r²SCAN ΔSCF on r²SCAN+rVV10 geometries predicts that a surface Hf atom (bonded to 6 O, and to N of the adsorbate; 1.5 Å below the adsorbate-free surface's top heavy atom) beside the adsorbed product of the step O-Hf(NEt2)3* + H2O → O-Hf(NEt2)2(OH)* + HNEt2 (earlier: Hf(NEt2)4 binds at O-H and loses NEt2 as HNEt2) on hydroxylated (-111) surface of monoclinic HfO2 with 2.3 terminal and 2.3 bridging OH groups per nm² (at a coverage of 0.76/nm²) (remark: its lab check passed, but had no case like this; its calibration, in a metal, may not carry over; the product may have lower forms; less sure for a transition metal in a compound) has a Hf 4f7/2 BE (vs. E_vac of the adsorbate-free surface, one-point calibration to experiment) of 21.43 eV.
HSE06 ΔSCF on r²SCAN+rVV10 geometries gives a Hf atom (in Cl3Hf; bonded to 3 Cl, and to O of the surface) of reacted HfCl4 (split into Cl3Hf (on O) and Cl (on Si)) on dried amorphous SiO2, with strained, exposed Si and 1.4 free OH per nm² (coverage 0.69 per nm²) (remark: its lab check passed, but had no case like this; one small patch, and a learned potential made the glass; the surface is metastable, as it has a lower form; its calibration, in a metal, may not carry over; other products may be lower; less sure for a transition metal in a compound) a Hf 4f7/2 BE (vs. E_vac of the adsorbate-free surface, one-point calibration to experiment) of 23.40 eV.